Calculated properties

* O migration along the Σ5 (310)[001] symmetric tilt grain boundary in fcc Au: DFT (PBEsol) (remark: the same calculation in r2SCAN missed its lab check) relative energy of substitutional O, referenced to the most stable O state there 0.07 eV, interstitial O energy relative to the most stable O site there 0.00 eV
* WSi2 (tungsten disilicide) (I4/mmm), dissolved V, chemical-potential range limited by precipitation of the pure elements or by vacancies forming spontaneously, without other compounds as competing phases: r2SCAN meta-GGA (remark: not checked against measurements; may not be converged with the cell's size; this route is in doubt) Q_int (equilibrium, W-rich, from the most stable site) 8.02 eV, Q_int (equilibrium, Si-rich, from the most stable site) 8.96 eV
* interfacial Sn at coincident Cu(001)/TiN(001), most stable solute position, Γ = 1/0.83 atoms/nm², 13:9 interface supercell, twisted by 33.7°, TiN lattice strained 1.5% and 1.5%: r2SCAN meta-GGA (remark: an idealized interface, with no sites tried inside the TiN) shortest Sn–Cu interatomic distance involving the solute 2.58 Å, Bader charge on the Sn solute atom 0.34 e, tin solute atomic volume from Voronoi analysis 14.7 Å³
* Al4Sb3As (P-43m), Br on As's site, an ordered alloy: r2SCAN+rVV10 Bader charge of the Br atom in charge state +2 -0.85 e, Bader charge of the Br atom in charge state +1 -0.87 e
* amorphous indium gallium zinc oxide with an atomic ratio of In:Ga:Zn = 2:1:2, O atom (bonded to 3 In and 1 Ga; 2.68 Å from the defect) at an O vacancy holding one H (charge +1; as H on metal; the missing O was bonded to 2 In and 1 Ga; nearest metals In at 2.0 Å, Ga at 2.0 Å, In at 2.1 Å, Ga at 3.2 Å and Zn at 3.6 Å): HSE06 on r2SCAN geometries (remark: such values missed their lab check; a learned potential made the glass; includes a lasting rearrangement of the glass) ¹⁷O quadrupole coupling constant (C_Q) 2.57 MHz
* ScF3(100) at its fivefold site, reaction Sc* + 3 F* + 3 CH3SH(g) → Sc vacancy + Sc(SCH3)3(g) + 3 HF(g) at a top Sc atom (originally bonded to 5 F), 1.62 nm² cell: ωB97M-V//r2SCAN+rVV10 (remark: r2SCAN+rVV10 missed its lab check on which materials etch; includes a rearrangement of the surface; the vacancy's form may be peculiar to r2SCAN+rVV10) overall reaction energy per removed atom 8.40 eV
* the reaction Sc(Me-amd)Cp2* → Sc(CH3NC(CH3)NCH2)Cp2* + H* on Al/Sc-terminated Al3Sc(111) precovered with 6.9 H per nm², 2.03 nm² cell, Me-amd: N,N'-dimethylacetamidinate: RPBE//rev-vdW-DF2 (remark: the search may have missed a lower arrangement of the layer; the reactant is unbound in this method, so this means little) E_a from the adsorbed reactant 1.45 eV
* InAs (indium arsenide) (F-43m), (001)[110] shear loading, all other σ_ij = 0: RPBE shear component of the Cauchy stress at an imposed shear strain of 35% 5.67 GPa
* Ru2Si (Pnma), free-standing 0.8 nm thick (010) film, 4-atomic-layer-thick film: PBEsol on rescaled r2SCAN geometries DOS at E_F 0.548 states/(eV atom)
* a-GaZnO (Ga:Zn = 1:5), Zn atom (bonded to 4 O; 3.79 Å from the defect) at an O vacancy (charge 0; the missing O was bonded to 1 Ga and 2 Zn; nearest metals Ga at 1.5 Å, Zn at 1.5 Å, Zn at 1.8 Å, Ga at 3.1 Å and Zn at 3.2 Å): LAK on r2SCAN geometries (remark: such values missed their lab check; a learned potential made the glass) ⁶⁷Zn NQCC (C_Q) 22.8 MHz
* a-InZnO (In:Zn = 2:1), Zn atom (bonded to 4 O at 1.94 to 2.07 Å), pristine, quenched model 3: LAK on r2SCAN geometries (remark: such values missed their lab check; a learned potential made the glass) ⁶⁷Zn NQCC (C_Q) 9.6 MHz
* rutile GeO2 (P42/mnm) with Ta on 4.17% of the Ge sites (1.5×10²¹ cm⁻³), periodic array of neutral dopants, at the undoped r2SCAN lattice, no spin-orbit coupling: LAK on r2SCAN geometries (remark: not checked against measurements) mean energy of the second-lowest majority-spin tantalum d level in the conduction band above the valence band maximum 5.16 eV, second-lowest majority-spin Ta d conduction-band level bottom above the VBM 4.77 eV, highest energy of the second majority-spin Ta d-like level from the bottom in the conduction band above the top of the valence band 5.46 eV, fractional occupancy of the second-lowest Ta d-derived level in the conduction band, majority spin 0.0 %, fraction on the tantalum atom of the second-lowest majority-spin Ta d level in the conduction band 63 %
* C in a subsurface interstitial site of stepped Rh(211), C areal density 1.4 nm⁻², energetically preferred site between 2.15 and 4.3 Å deep: BEEF-vdW on rescaled rev-vdW-DF2 geometries (remark: the same calculation in rev-vdW-DF2 missed its lab check on pure metals) energy of absorption of carbon with respect to gaseous CH4 minus 2 H2 (negative when exothermic) 2.09 eV, relative energy vs. surface C 1.01 eV
* a-GaZnO (Ga:Zn = 1:2), Ga atom (with a share of the trapped electrons; neighbours O at 1.89, 1.89 and 2.06 Å; nearest metal Zn at 2.52 Å; 1.95 Å from the defect) at an O vacancy (charge 0; the missing O was bonded to 2 Ga and 1 Zn; nearest metals Zn at 1.5 Å, Ga at 1.9 Å, Ga at 2.4 Å, Zn at 3.2 Å and Zn at 3.4 Å): HSE06 on r2SCAN geometries (remark: such values missed their lab check; a learned potential made the glass) ⁷¹Ga quadrupole coupling constant (C_Q) 28.1 MHz, EFG asymmetry parameter η 0.82
* reaction Ir(cyclo[CCHCHCHCH])(CO)2* → Ir(CO)2* + cyclo[CCHCHCHCH]* on Si-terminated IrSi(011) (axes b < a < c): harmonic transition-state theory on RPBE//rev-vdW-DF2 (remark: an adsorbate's ring lies on the surface, and has nearly left its metal) 200 °C forward rate constant, log10(k/s⁻¹) 7.5, 300 °C forward rate constant, log10(k/s⁻¹) 8.6, 400 °C forward rate constant, log10(k/s⁻¹) 9.4
* α-cristobalite SiO2(101) with 4.9 single silanols per nm², reaction O-GaEt2* + N2O → O-GaEt(OEt)* + N2 (oxidant's insertion; following O-H* + GaEt3 → O-GaEt2* + C2H6; the grafted Ga is bonded to one O and one OH of the surface), 1.63 nm² cell: transition-state theory on HSE06-D3(BJ)//r2SCAN+rVV10 with a CCSD(T) cluster correction (remark: not checked against measurements) log10 k for the surface reaction of the adsorbed reactant (k in s⁻¹, 300 °C) -4.2, log10 k for the surface reaction of the adsorbed reactant (k in s⁻¹, 400 °C) -1.7
* amorphous indium gallium zinc oxide with an atomic ratio of In:Ga:Zn = 10:1:1, In atom (bonded to 5 O; 3.89 Å from the defect) at an O vacancy with one H 3.6 Å away (charge -1; as H on metal; the missing O was bonded to 3 In and 1 Zn; the metals nearest to the vacant site are In at 1.7 Å, In at 2.0 Å, In at 2.3 Å, In at 3.5 Å and In at 3.9 Å): HSE06 on r2SCAN geometries (remark: such values missed their lab check, which had only other elements; a learned potential made the glass; it may ionize in a larger cell; metals trap two of the electrons, and in HSE06 such forms are almost never as stable as charge +1; the sign means little, as η is near 1) ¹¹⁵In nuclear quadrupole coupling constant (C_Q) 129 MHz
* RuAl (Pm-3m), Mn-O pair (Mn on Al's site and interstitial O), CsCl type structure, 108-site supercell, 1.95 Å apart, sharing no host neighbours, O beside 1 Al: r2SCAN meta-GGA (remark: not checked against measurements; the lone Mn would take another site where the host is poor in Ru) binding energy (positive for attraction) -0.450 eV
* NbAl3 (I4/mmm), Ga on Al's site, the lowest of the inequivalent sites, rich limits set by the pure elements or spontaneous vacancies, ignoring other compounds: RPBE on r2SCAN geometries (remark: not checked against measurements) defect formation energy of dissolved Ga, Nb-rich chemical potentials, bulk Ga reference -0.45 eV, defect formation energy of dissolved Ga, Al-rich chemical potentials, bulk Ga reference 0.11 eV
* wurtzite aluminum nitride (P63mc), Ti–H defect pair (Ti_Al–H_i), charge -2, spin 1, about Cs symmetry, nucleus: Al with 4 N at 1.85 to 1.90 Å, 3.13 Å from the atom with the most spin: DD-PBE0 on HSE06 geometries (remark: the isotropic part lacks core polarization) isotropic component of the aluminum-27 hyperfine interaction 7.49 MHz, axial part b of the aluminum-27 hyperfine interaction (A∥ = A_iso + 2b) 0.37 MHz
* F at the coincidence interface of Ru(0001) with two sheets of graphene, substituting on the most open Ru site, one solute atom per 0.82 nm², matched at 13:16 surface cells, rotated by 13.9°, graphene strained by -1% and -1%: r2SCAN+rVV10 (remark: not checked against measurements; an idealized interface, with no sites tried inside the graphene; the solute relaxes over 1 Å off that site) solute binding energy relative to a substitutional site in bulk Ru, negative if bound -3.42 eV
* Ruddlesden-Popper-type Ba4Ti3O10, (001)-oriented film under +2% biaxial strain, space group Fmm2 (No. 42): r2SCAN+rVV10 (remark: not checked against measurements) normalised weight w_O at the valence band edge 0.99, Ti contribution to the conduction band minimum 0.86, O contribution to the conduction band minimum 0.12
* gaseous InMe2(acac), name: (acetylacetonato)dimethylindium: binary-encounter-Bethe (BEB) theory on G0W0 levels//ωB97X-D3(BJ) (remark: not checked against measurements) total ionization cross section at an incident electron energy of 70 eV 26.7 Å², total ionization cross section at an incident electron energy of 100 eV 26.3 Å², total ionization cross section at an incident electron energy of 200 eV 21.4 Å², total ionization cross section at an incident electron energy of 500 eV 12.9 Å², total ionization cross section at an incident electron energy of 1000 eV 7.88 Å²
* amorphous In-Ga-Zn oxide (In:Ga:Zn = 4:1:1), Ga atom (bonded to 4 O; to 5 O without the defect; 2.06 Å from the defect) at an O vacancy (charge +2; the missing O was bonded to 2 In and 1 Ga; nearest metals In at 2.0 Å, Ga at 2.1 Å, In at 2.7 Å, Zn at 3.1 Å and Ga at 3.1 Å): r2SCAN meta-GGA (remark: not checked against measurements; a learned potential made the glass; without the cell's charged background, about 0.2 eV higher per unit of positive charge; with the core hole its sign may differ) initial-state ΔBE(Ga 1s) vs. the Ga mean in the defect-free film 0.06 eV, Ga 1s BE shift (initial state only, same atom, defective minus pristine) 0.31 eV
* hydrogenated amorphous silicon carbide (SiC:H) with 42% H (modelled as Si40C44H60), reaction Si-C + H2S → Si-SH + H-C of one molecule with one Si-C bond, at one 1.9 Å bond picked for a low transition state, with the attacked Si bonded to 4 C, and the leaving C to 4 Si at angles of 86°, 121° and 122° to the bond: rev-vdW-DF2 on r2SCAN+rVV10 geometries (remark: barely checked against measurements; the glass is a bond-switching model; probably about 0.2 eV too low, to judge by coupled cluster on molecules) energy of the transition state with respect to the separated reactants (free molecule and glass) 1.34 eV, E_TS − E(lowest state of the molecule beside the bond) 1.00 eV
* O-vacancy defect near the interface of an amorphous La2O3 film on amorphous HfO2, at a depth of 4.3 Å in amorphous HfO2 from interface 1, 3-fold coordinated by Hf: TASK (remark: one site in one model; shallow levels aren't counted; a nearby site is lower; a lower state of another sort isn't counted; includes a wider rearrangement of the stack; a lower structure may be missing) stable charge state at the a-La2O3 VBM 2 e, charge state of lowest formation energy at the conduction band minimum of amorphous La2O3 0.00 e
* F⁻-mediated aqueous cleavage, with NH4⁺, of the Si-Si bond of Si(OH)F-Si on a cage edge, in a ten-atom silicon cluster model capped with H mimicking a (100) face, extra explicit H2O: 3, etchant: 1 mol/L, preassociated, mechanism: associative: ωB97M-V/SMD//B3LYP-D4 (remark: this method missed its lab check) gas-phase electronic term ΔE‡_gas of the Gibbs energy of activation at 25 °C 76.2 kJ/mol, solvation contribution to the Gibbs free energy of activation (implicit solvent, 25 °C) -41.4 kJ/mol, zero-point vibrational energy (ZPVE) contribution to the Gibbs energy of activation at 25 °C -4.6 kJ/mol, thermal correction to ΔH‡ at 25 °C (ZPE not included) 0.1 kJ/mol, −TΔS contribution to ΔG‡ at 25 °C -5.1 kJ/mol
* SiH4* → SiH3* + H* step on Co/Si-terminated CoSi(100) carrying 1.3 preadsorbed N,N'-diisopropylacetamidinate (iPr-amd) ligands per nm², 1.56 nm² cell, iPr-amd: N,N'-diisopropylacetamidinate: harmonic transition-state theory on optB88-vdW//rev-vdW-DF2 (remark: the same calculation in rev-vdW-DF2 missed its lab check on clean surfaces' barriers; it may split as it lands; the saddle has no imaginary mode on a rigid slab; the saddle is mainly another motion than the bond's breaking) 200 °C forward rate constant, log10(k/s⁻¹) 11.9, 300 °C forward rate constant, log10(k/s⁻¹) 12.0, 400 °C forward rate constant, log10(k/s⁻¹) 12.1
* GaP (F-43m) with 6.25% of the P atoms replaced by Se (1.5×10²¹ cm⁻³), periodic dopants in the neutral charge state, lattice vectors of the r2SCAN-relaxed undoped host, spin-orbit effects omitted: TASK on r2SCAN geometries (remark: the same calculation in HSE06 missed its lab check) computed doping-induced change in the separation of the host-like conduction and valence band edges -0.032 eV
* baddeleyite (zirconia), Ga–vacancy defect pair (Ga_Zr–V_O), charge +2, spin 1/2, on the O site with 3 Zr at a mean 2.09 Å, about C1 symmetry, nucleus: Zr with 7 O at 2.03 to 2.68 Å, 2.68 Å from the atom with the most spin: PBEsol on HSE06 geometries (remark: the isotropic part lacks core polarization) ⁹¹Zr anisotropic hyperfine coupling constant b (A∥ = a + 2b) 0.17 MHz
* amorphous indium gallium zinc oxide with an atomic ratio of In:Ga:Zn = 2:1:3, O atom (of a hydroxyl; neighbours Ga at 2.02 Å (which has 6 O), Zn at 2.08 Å (4 O); H at 0.987 Å; 0.99 Å from the defect) at interstitial H (charge +1; as a hydroxyl; nearest metals Zn at 2.3 Å, Ga at 2.5 Å, Ga at 2.6 Å, In at 2.6 Å and In at 2.9 Å), broadening = 1 eV, energy calibrated to expt. ZnO peak: r2SCAN with half a core hole (remark: not checked against measurements; a learned potential made the glass) absolute height of the 1st of 2 peaks in the oxygen K-edge absorption spectrum 1.11 Mb, O K-edge absorption cross section at the 2nd of 2 peaks 1.27 Mb
* In–O bond cleavage in InCl2(H2O)-OIn(OH)2(H2O) (a cluster model of In2O3) by HCl in aqueous solution, explicit solvation by 3 extra waters, 1 molar etchant in preassociated form, bond from metal to entering group formed first: ωB97M-V/SMD//B3LYP-D4 (remark: this method missed its lab check; the metal has fewer neighbors than in many solids, so may react far more easily than its film; the metal may hold too few waters; ωB97M-V's barriers on metals are below measured ones; forms with a further bridge, which can be much lower, were left out) Gibbs free energy barrier at 25 °C (largest rise from the reactants or any preceding minimum) 42.3 kJ/mol, log10 of the Eyring rate constant per bond (s⁻¹) at 25 °C and 1 M preassociated etchant 5.4